Simulation summary

RPBE on r²SCAN geometries run on tantalum disilicide (P6222), Ti on Ta's site at the stacking fault on (0001), fault vector 1/6[2-1-10] (remark: not checked against measurements) finished: segregation energy (on the site nearest the fault plane, negative if bound) = 0.175 eV, segregation energy (on the lowest site near the fault, negative if bound) = 0.044 eV
BEEF-vdW on rescaled rev-vdW-DF2 geometries run on Mo(111) with one top-layer Mo atom replaced by Cu (remark: the same calculation in rev-vdW-DF2 missed its lab check on pure metals; reference state: run without spin, though it may be magnetic) finished: segregation energy (from the like site 5.2 Å deep, negative if this site is favored) = -1.66 eV
PBEsol on rescaled r²SCAN geometries (VASP) run on Ag (Fm-3m), Zn on Ag's site at the intrinsic stacking fault on (111) (remark: not checked against measurements) finished: segregation energy (on the site nearest the fault plane, negative if bound) = -0.017 eV
PBEsol on rescaled r²SCAN geometries (VASP) run on GaP (F-43m), Ge on Ga's site at the antiphase boundary on (110), after sliding sideways from the ideal structure, charge +1 (remark: not checked against measurements; the reference site may not be converged) finished: segregation energy (on the site nearest the fault plane, negative if bound) = -0.340 eV
RPBE on r²SCAN geometries run on ruthenium (P63/mmc), Mg on Ru's site at the top of the slip by 1/3[-12-10] on (10-10) (remark: not checked against measurements) finished: segregation energy (on the site nearest the fault plane, negative if bound) = -0.577 eV
PBEsol on r²SCAN geometries run on copper (Fm-3m), Bi on Cu's site at the extrinsic stacking fault on (111) (remark: not checked against measurements) finished: segregation energy (on the site nearest the fault plane, negative if bound) = -0.135 eV
r²SCAN (VASP) run on Ge (Fd-3m), Hf on Ge's site at the intrinsic stacking fault on (111), charge 0 (remark: not checked against measurements) finished: segregation energy (on the site nearest the fault plane, negative if bound) = -0.221 eV, change in the fault energy per 1% of sites (estimated for a dilute random solution) = -8.9 mJ/m²
BEEF-vdW on rescaled rev-vdW-DF2 geometries run on single Sb-for-Co substitution 0.1 Å under the mixed Co–Si termination of CoSi(100), Sb displaced from the lattice site after relaxation (remark: the same calculation in rev-vdW-DF2 missed its lab check on pure metals; metastable, as the impurity lies lower away from the site; reference state: metastable, as a structure with a displaced host atom lies over 1 eV lower) finished: segregation energy (from the like site 4.3 Å deep, negative if this site is favored) = -5.20 eV